Computed values

MgAs2O6 (P-31m) by rev-vdW-DF2 => enthalpy of formation -1.8 eV atom⁻¹
CaAg4P2 (Cmmm), at 2.5 GPa by MACE-MPA-0 (machine-learned potential) => average volume per atom 18 Å^3/atom